VTi2Pt2S10 (space group P-3m1, #164), on the lattice of VSn2Pt2S10 / DFT (LDA) / net magnetic moment 0.1 μB/atom
Ru2NiCuAl2 (space group P4mm), at 10 GPa / PET-OMAD-S (machine-learned potential) / volume 12 Å³/atom